Computed values

PBEsol on HSE06 geometries run on monoclinic O2Zr (P21/c), defect pair of Y on the Zr site and Cl on the O site (Y_Zr–Cl_O), charge -1, spin 1/2, on the O site with 3 Zr at a mean 2.09 Å, about C1 symmetry, nucleus: O with 4 Zr at 2.12 to 2.34 Å, 2.12 Å from the atom with the most spin finished: isotropic ¹⁷O hyperfine constant A_iso = 2.63 MHz, ¹⁷O dipolar hyperfine coupling T (A∥ = a_iso + 2T) = -5.45 MHz, e²qQ/h for ¹⁷O = 0.02 MHz, net spin within the atom's Voronoi cell = 0.064 electrons
r²SCAN on r²SCAN+rVV10 geometries run on amino-functionalized (001) facet of monoclinic-phase HfO2, carrying 3.8 NH2 bridges and 3.8 OH bridges per nm², intact adsorbed CO2, θ = 0.95 nm⁻² (remark: the surface is metastable, as it has a lower form; at best metastable, as a reacted form is lower) finished: vacuum level (VL) shift due to the adsorbate, referenced to the adsorbate-free surface = 1.08 eV
TASK on r²SCAN geometries run on rutile GeO2 (P42/mnm) with Ce on 4.17% of the Ge sites (1.5×10²¹ cm⁻³), periodic array of neutral dopants, at the undoped r2SCAN lattice, site symmetry mmm, no spin-orbit coupling (remark: not checked against measurements; another form is close in energy, and other methods may prefer it) finished: theoretical band centre of the second-lowest impurity band in the band gap above the VBM = 3.54 eV, theoretical second-lowest in-gap impurity band bottom above the VBM = 3.52 eV, theoretical highest energy of the second in-gap impurity band from the bottom above the top of the valence band = 3.55 eV, occupation fraction of the 2nd-lowest gap-state impurity band = 0.0 %, percentage of the second-lowest gap impurity band residing on the Ce atom = 92 %, weight on atoms neighboring Ce of the second-lowest impurity band in the band gap = 5 %
PBEsol on r²SCAN+rVV10 geometries run on freestanding (0001)-oriented film of wurtzite GaN (P63mc, 7 cation layers thick), 2×2 cell, 3 OH⁻ on the positive face and 3 H⁺ on the negative face, 1 Al substituting Ga per 35 Å² cell, dopants in the outermost cation layer of the positive face (remark: not checked against measurements; sensitive to the arrangement of H) finished: dopant-induced shift in the vacuum-level step ΔE_vac (P+ surface minus P− surface) = -0.05 eV
ωB97M-V/SMD//B3LYP-D4 run on cleavage of the Si–O bond in SiH3-OH by OH⁻ in aqueous solution, explicit solvation by 3 further H2O, 1 mol dm⁻³ etchant, by an associative mechanism (remark: this method missed its lab check) finished: Gibbs energy change ΔG for forming the prereaction complex from the separated reactants at 25 °C = -11.3 kJ mol⁻¹, Gibbs free energy of the first transition state (Si-O bond formation) relative to the separated reactants at 25 °C = 39.1 kJ mol⁻¹, Gibbs free energy of the intermediate (adduct) relative to the separated reactants at 25 °C = 10.4 kJ mol⁻¹, Gibbs free energy of TS2 (Si–O bond cleavage) relative to the separated reactants at 25 °C = 38.9 kJ mol⁻¹, G(product complex) − G(separated reactants) at 25 °C = -14.5 kJ mol⁻¹
binary-encounter-Bethe (BEB) theory on Hartree-Fock orbitals with an ωB97M-V threshold run on gaseous SiH2(SH), name: dihydrido(sulfanyl)silicon (remark: this method missed its lab check) finished: maximum total electron-impact ionization cross section = 8.32 Å²
optB88-vdW//rev-vdW-DF2 run on the reaction CH2CHCH2* → CH2CHCH* + H* on Si-terminated MnP-type RhSi(011) (axes b < a < c) precovered with 6.3 Cl per nm², 1.58 nm² cell (remark: not checked against measurements) finished: reaction energy relative to isolated adsorbed species, without coadsorbate interactions = -0.01 eV
r²SCAN + Kubo-Greenwood on PBEsol geometries run on Si2Ti (Fddd), Nb randomly substituted for Ti, concentration 9% on the titanium sublattice, 2.9 per 100 sites overall, frozen ions, orientationally averaged (remark: the extrapolation to zero broadening is over 20% unsure; may be somewhat high, as the method gives the perfect crystal a resistivity too) finished: residual resistivity ρ0 = 5.8 uOhm cm, residual resistivity per unit defect concentration = 2.0 μΩ cm per % of sites
rev-vdW-DF2 run on splitting of chemisorbed SiH2Br2 into adsorbed SiH2Br and a bromine adatom on Si-terminated Mo5Si3(110) (remark: it probably has a faster way to split) finished: TS Br···Si distance (bond cleavage) = 2.90 Å, magnitude of the imaginary frequency at the transition state in the rigid-slab approximation = 116 cm^-1, net Bader charge of the adsorbate at the transition state = -0.46 e, ZPE correction to Ea,fwd = 0.01 eV
r2SCAN meta-GGA run on cubic Y2O3 (Ia-3), vacancy of Y next to interstitial H, charge -2, C1 symmetry finished: H–O bond length at the defect = 0.975 Å, d(H···O) from the defect H to the closest acceptor it faces = 2.25 Å, net μ_spin = 0 μ_B
LAK on r²SCAN geometries run on amorphous oxide with a metal composition of In:Ga:Zn = 3:2:1, O atom (bonded to 2 In and 2 Zn; to 3 In and 2 Zn without the defect; 2.60 Å from the defect) at an O vacancy (charge 0; the missing O was bonded to 1 In, 1 Ga and 1 Zn; nearest metals Zn at 1.6 Å, Ga at 1.6 Å, In at 2.2 Å, Ga at 3.2 Å and Ga at 3.7 Å) (remark: such values missed their lab check; a learned potential made the glass) finished: ¹⁷O quadrupole coupling constant (C_Q) = 1.62 MHz
ωB97X-D3(BJ) run on product complex of the gas-phase abstraction Ru(C2H5)Cp(CO)2 + F → Ru(CH3CH)Cp(CO)2 + HF, calculated as a doublet finished: S_rel (298 K, 1 bar, separated reactants as zero) = -105.4 J/(mol K), Hirshfeld group charge Q of the atoms originating from the first reactant = 0.26 e, sum of atomic spin populations over the first reactant = 0.94
r2SCAN meta-GGA run on amorphous indium gallium oxide with an atomic In:Ga ratio of 1:5, Ga atom (bonded to 5 O; 2.76 Å from the defect) (the higher in shift of 2 such) at interstitial H (charge -1; as a hydroxyl; nearest metals Ga at 2.6 Å, Ga at 2.6 Å, Ga at 2.8 Å, Ga at 2.8 Å and In at 3.0 Å) (remark: not checked against measurements; a learned potential made the glass; the structure isn't a minimum in HSE06; metals trap two of the electrons, and in HSE06 such forms are almost never as stable as charge +1; includes a lasting rearrangement of the glass; without the cell's charged background, about 0.2 eV higher per unit of positive charge; with the core hole its sign may differ) finished: ΔEB(Ga 1s, initial state) with respect to the pristine-film Ga average = 0.47 eV, change in the atom's initial-state Ga 1s binding energy on introducing the defect = 0.47 eV
r²SCAN with HSE06 band edges + a hydrogenic model with r²SCAN's band mass run on zinc-blende CdS (F-43m), I on S's site, in the growth that favours it most, with chemical potentials relative to the elements of -1.09 eV for I and -1.61 eV for S (remark: not converged with the cell's size; not checked against measurements) finished: formation energy at the VBM for charge state 0 = 0.67 eV
r²SCAN ΔSCF run on monoclinic HfO2(001) slab confined between the (001) faces of two Ti3AlC electrodes, C atom (bonded to 6 Ti at 2.02 to 2.10 Å; 2.9 Å from the defect's centre; 2.0 Å into the electrode from the electrode's other outer plane) at interstitial H (4.1 Å into the electrode from the electrode's outer plane) in a stack (remark: atoms' shifts narrowly missed their lab check; one small model of the interface; the stack's own moments are left out) finished: C 1s chemical shift relative to the same atom in the absence of the defect = 0.03 eV
TASK on r²SCAN geometries run on MgZnO2:In (space group Pmc2₁) with In substituting 12.5% of Mg, [In_Mg] = 2.6×10²¹ cm⁻³, ordered alloy supercell, periodic charge-neutral doping, pristine r2SCAN lattice constants, SOC not included (remark: the same calculation in HSE06 missed its lab check) finished: optical effective mass along a of the undoped host in the rigid-band approximation at the same electron concentration = 0.585 m₀, b-axis optical mass m*_opt (undoped host, rigid bands, same electron concentration) = 0.621 m₀, optical effective mass for E ∥ c (pure host, rigid bands, equal electron count) = 0.593 m₀
HSE06 hybrid DFT run on O interstitial near the SiO2/GaN(1-100) interface, 5.4 Å into the GaN from interface 1, bonded to 4 Ga at charge +2, bonded to 1 Ga + 1 N at charge 0 (remark: one site in one model; includes a wider rearrangement of the stack; the defect moves or rebonds away from this site; this method missed its lab check) finished: effective U for charge state +1 = 0.20 eV
r²SCAN+rVV10 run on tetragonal (P42/nmc) Hf0.5Zr0.5O2 with N on 3.12% of the anion sites and compensating vacancies on 1.56% of the O sites, clamped to the polar phase's (111) plane at -2% biaxial strain, in its own lowest orientation, one quasi-random Hf16Zr16O61N2 cell (remark: this method missed its lab check) finished: total energy difference with respect to the Pca2_1 ferroelectric film = 6.3 meV per formula unit
harmonic transition-state theory on RPBE//rev-vdW-DF2 run on reaction Ni(iPr-amd)2* → Ni(CH3CH(CH2)NC(CH3)NCH(CH3)CH3)(iPr-amd)* + H* on Al/Ni-terminated NiAl(110) precovered with 12.2 Al per nm², 1.64 nm² cell, iPr-amd: N,N'-diisopropylacetamidinate (remark: the surface itself rearranges; may be too fast, as any rise to the separated fragments isn't counted) finished: log10 of the rate constant of the forward reaction in s⁻¹ at 200 °C = -0.4, log10 of the rate constant of the forward reaction in s⁻¹ at 300 °C = 1.9, log10 of the rate constant of the forward reaction in s⁻¹ at 400 °C = 3.5, log10 γ at 300 °C, γ = reaction probability per gas-surface collision = -14.9
PBEsol ΔSCF on r²SCAN geometries run on periclase (MgO), Pb on the Mg site (Pb_Mg), charge 0, atom: Mg with 6 O at 1.95 to 2.13 Å, 4.3 Å from the defect (remark: such values missed their lab check, which had only other elements; the frozen core may make Mg's shifts 10 to 20% too large) finished: binding-energy shift of the Mg 2p photoemission peak from its position in the defect-free material = -0.35 eV
LAK on r²SCAN geometries run on low-density amorphous InGaZnO4 (5.53 g/cm³), In atom (neighbours O at 2.09, 2.10, 2.10, 2.20 and 2.24 Å; nearest metal In at 3.12 Å; 5.58 Å from the defect) at an O vacancy with one H 2.6 Å away (charge 0; as H on metal; the missing O was bonded to 1 Ga and 3 Zn; the metals nearest to the vacant site are Ga at 2.0 Å, Zn at 2.3 Å, Zn at 2.6 Å, Zn at 2.8 Å and Zn at 3.3 Å) (remark: a learned potential made the glass; the structure isn't a minimum in HSE06; it may ionize in a larger cell; this form is never the stable one in HSE06) finished: s-projected atomic spin population (PAW sphere) = 0.003 electrons, p contribution to the atom's net spin in its projector augmented-wave (PAW) sphere = 0.001 electrons, d contribution to the atomic spin moment inside the PAW sphere = 0.000 electrons
ωB97X-D3(BJ) run on gaseous Cr(C2H4)(CO)5⁺, doublet, cation of: pentacarbonyl(ethylene)chromium finished: Cr partial atomic charge (Hirshfeld) = 0.30 e, Hirshfeld fragment charge q(C2H4) = 0.18 e, lowest CO ligand charge (Hirshfeld) = 0.04 e, highest net charge on an individual carbonyl ligand from Hirshfeld population analysis = 0.14 e, Cr Hirshfeld spin population = 0.91, summed Hirshfeld spin population over the C2H4 ligand atoms = 0.00
r²SCAN+rVV10 run on H-passivated Si(100)-2×1 surface made up of H–Si–Si–H dimers, band of the C-C stretch of CH bonded to two C and Ru (mixed with the bend of CH bonded to two C and Ru; the higher in wavenumber of 2 such; 2 modes per cell) at the reacting site after the step Si-H* + RuCp2 → Si-Ru(C5H5)* + CpH, 1.2 nm² supercell (remark: the product may have lower forms) finished: d_avg of the bonds involved in the stretching mode = 1.431 Å, Cartesian harmonic force constant k coupling the two atoms along their bond = 27.5 eV/Å², weight of the assigned motion in the band = 79 %
r²SCAN on HSE06 geometries run on wurtzite GaN, defect pair of the Ga vacancy and Sn on the Ga site (V_Ga–Sn_Ga), charge +1, spin 3/2, about Cs symmetry, nucleus: N with 3 Ga at 1.93 to 1.94 Å, with the most spin, mean of 2 alike (remark: the ground state is unsure) finished: ¹⁴N nuclear quadrupole coupling constant = 3.98 MHz, net spin within the atom's Voronoi cell = 0.827 electrons
r²SCAN+rVV10 run on GaF3(01-12) at its fivefold site, ligand transfer F* + GeCl4 → Cl* + GeFCl3, which hands Cl to a top Ga atom (originally bonded to 5 F), 2.01 nm² cell (remark: the ligand ends on another atom) finished: r(Cl-Ga) in the product, atoms meant to bond = 3.87 Å
ωB97X-D3(BJ) run on transition state of the gas-phase protolysis Rh(MeCp)(chd) + CH3OH → Rh(CH3O)(chd) + MeCpH, singlet path; MeCpH: 1-methylcyclopentadiene, chd: 1,3-cyclohexadiene finished: forming H–C bond length = 1.33 Å, Mayer's bond order for the nascent hydrogen-carbon bond = 0.55
r²SCAN molecular dynamics run on bare α-Al2O3(1-102), recoil ejection of O from the surface, kick along the outward normal to the O atom, which has 4 O-Al bonds to the surface and lies 0.92 Å below the highest atom, 1.22 nm² cell at 0 K, one trajectory after a recoil of 13.66 eV finished: rise in potential energy 42.47 fs into the simulation = 10.21 eV, rise in potential energy 54.51 fs into the simulation = 11.43 eV, rise in potential energy 67 fs into the simulation = 11.84 eV, rise in potential energy 84.7 fs into the simulation = 12.28 eV, rise in potential energy 105.7 fs into the simulation = 12.14 eV
optB88-vdW//rev-vdW-DF2 run on splitting of surface-bound HCl into surface-bound Cl and H on (112)-oriented, Si-terminated tetragonal WSi2 predosed with nitrogen to a surface density of 7.2 atoms/nm², 1.24 nm² surface supercell (remark: not checked against measurements; the surface itself rearranges; an adsorbed state may be short-lived) finished: reaction energy relative to isolated adsorbed species, without coadsorbate interactions = -1.90 eV
transition-state theory on PBEsol run on a single Cu adatom at a close-packed step of Pd(100) (remark: the same calculation in r2SCAN+rVV10 missed its lab check on barriers) finished: per-path rate constant for adatom hopping on the terrace at 25 °C = 0.40 s⁻¹, per-path rate constant for adatom hopping on the terrace at 100 °C = 160 s⁻¹, per-path rate constant for adatom hopping on the terrace at 250 °C = 150000 s⁻¹, per-path rate constant for adatom hopping on the terrace at 400 °C = 6.8e+06 s⁻¹
binary-encounter-Bethe (BEB) theory on G0W0 levels//ωB97X-D3(BJ) run on gaseous RuO4, name: ruthenium tetroxide (remark: not checked against measurements) finished: Maxwellian electron-impact ionization rate coefficient at Te = 2 eV = 7.4e-17 m³/s, Maxwellian electron-impact ionization rate coefficient at Te = 3 eV = 9.1e-16 m³/s, Maxwellian electron-impact ionization rate coefficient at Te = 5 eV = 8e-15 m³/s, Maxwellian electron-impact ionization rate coefficient at Te = 10 eV = 5.2e-14 m³/s
rev-vdW-DF2 with HSE06 band edges run on Bi3SbTe6 (R-3m), interstitial O, an ordered alloy, with the pure elements as reservoirs (remark: a lower state may be missing; not checked against measurements) finished: formation energy (EF = Eg/2) = -0.78 eV, thermodynamically stable charge state at EF = E_VBM + Eg/2 = 0.00 e
r2SCAN meta-GGA run on CuPd (Pm-3m), under [100] uniaxial tensile stress (remark: past the first instability in r2SCAN) finished: length of the most stretched Cu–Cu bond at 3.1% tensile strain = 3.073 Å, length of the most stretched Cu–Cu bond at 3.8% tensile strain = 3.092 Å, length of the most stretched Cu–Cu bond at 4.4% tensile strain = 3.110 Å, length of the most stretched Cu–Cu bond at 5% tensile strain = 3.129 Å, length of the most stretched Cu–Cu bond at 5.6% tensile strain = 3.148 Å, length of the most stretched Cu–Cu bond at 6.2% tensile strain = 3.166 Å